{"compound": "low-density amorphous structure of InGaZnO4 at 5.24 grams per cubic centimetre", "system": "O atom (bonded to 1 In, 1 Ga and 1 Zn; 3.76 Å from the defect) at an O vacancy (charge +2; the missing O was bonded to 1 Ga and 2 Zn; nearest metals Zn at 1.9 Å, Zn at 2.0 Å, Ga at 2.2 Å, Zn at 3.3 Å and Ga at 3.5 Å)", "method": "r2SCAN meta-GGA", "remark": "such values missed their lab check; a learned potential made the glass", "¹⁷O QCC (C_Q) [MHz]": 2.98, "asymmetry parameter of the nuclear quadrupole interaction": 0.35}